DFT results

ReSrRa2O6 in R-3, #148 / DFT-HSE06 / max abs(m) in Re atomic spheres 0.45 μB
TaCr2Ba3O9 in Ama2, #40 / DFT-HSE06 / max abs(m) in Cr atomic spheres 2.11 μB / max abs(m) in O atomic spheres 0.16 μB
CoTlF4 in C2/c, #15 / DFT-HSE06 / max abs(m) in Co atomic spheres 3.15 μB / max abs(m) in F atomic spheres 0.15 μB
Ba2O2F6 in P-1, #2 / DFT-HSE06 / max abs(m) in F atomic spheres 0.48 μB / max abs(m) in O atomic spheres 0.30 μB
C13H8ClCuN5O in P2_1/m, #11 / DFT-HSE06 / max abs(m) in Cu atomic spheres 0.69 μB
modified pyrochlore Fe2RbF6 / DFT-HSE06 / max abs(m) in Fe atomic spheres 4.10 μB / max abs(m) in F atomic spheres 0.12 μB
MnMg3O4 in Pmmm, #47 / DFT-HSE06 / max abs(m) in Mn atomic spheres 4.18 μB
ZnMnSe2O8 in I-4m2, #119 / DFT-HSE06 / max abs(m) in Mn atomic spheres 4.34 μB
WCrMg2O6 in P1, #1 / DFT-HSE06 / max abs(m) in Cr atomic spheres 2.48 μB / max abs(m) in W atomic spheres 0.39 μB
Cu3Na4KF12 in Im-3, #204 / DFT-HSE06 / max abs(m) in Cu atomic spheres 0.61 μB
SrCrP2O7 in P21/c / DFT-HSE06 / max abs(m) in Cr atomic spheres 3.10 μB
Cs2CuC2O6 in Fdd2, #43 / DFT-HSE06 / max abs(m) in Cu atomic spheres 0.74 μB
Hf2MnBa3O9 in P-3m1, #164 / DFT-HSE06 / max abs(m) in Mn atomic spheres 2.69 μB
K4CuP2S8 in P-1 / DFT-HSE06 / max abs(m) in Cu atomic spheres 0.46 μB
Pt2MgCuO6 in Cmmm, #65 / DFT-HSE06 / max abs(m) in Cu atomic spheres 0.68 μB
Cr4P7O24 in P-1, #2 / DFT-HSE06 / max abs(m) in Cr atomic spheres 2.37 μB
ScPdCaO4 in C2/c, #15 / DFT-HSE06 / max abs(m) in Pd atomic spheres 0.51 μB / max abs(m) in O atomic spheres 0.13 μB
Sr(VO)2(PO4)2·4H2O in Cc, #9 / DFT-HSE06 / max abs(m) in V atomic spheres 0.72 μB / max abs(m) in O atomic spheres 0.11 μB
TiKI3 in P1, #1 / DFT-HSE06 / max abs(m) in Ti atomic spheres 1.66 μB
TiMn3La4O12 in P-1, #2 / DFT-HSE06 / max abs(m) in Mn atomic spheres 4.12 μB
PdFeF6 in R-3, #148 / DFT-HSE06 / max abs(m) in Fe atomic spheres 4.05 μB / max abs(m) in Pd atomic spheres 0.60 μB
VSrF6 in P-1, #2 / DFT-HSE06 / max abs(m) in V atomic spheres 0.77 μB
CrFeAc2O6 in P4/mmm, #123 / DFT-HSE06 / max abs(m) in Fe atomic spheres 3.97 μB / max abs(m) in Cr atomic spheres 2.39 μB
ScNa3K3Cl8 in R-3m, #166 / DFT-HSE06 / max abs(m) in Sc atomic spheres 0.69 μB